## hexagonal Zr3NbC2N2 (space group P-6m2, no. 187), (11-20) surface plane, t_film = 7.9 Å
r²SCAN+D3(BJ) results
workfunction: 3.66 eV